## ordered SnAs0.75P0.25 [No. 221]
PBE+D3(BJ) results
theoretical energy gap: 0.00 eV

## copper (Cu), (111)-oriented film, film thickness ~10 Å
GGA-PBEsol results
theoretical energy gap: 0.00 eV